Simulation summary

Task: estimate the r2SCAN meta-GGA result for a Ga atom (bonded to 4 O; 3.47 Å from the defect) at interstitial H (charge +1; as a hydroxyl; nearest metals Ga at 2.6 Å, Zn at 2.7 Å, In at 2.7 Å, In at 3.0 Å and In at 3.0 Å) in melt-quenched amorphous InGaZnO4 (quench rate 270 K/ps) (remark: such values missed their lab check; a learned potential made the glass; includes a lasting rearrangement of the glass).
Answer: gallium-71 quadrupolar coupling C_Q 9.5 MHz and EFG asymmetry parameter η 0.72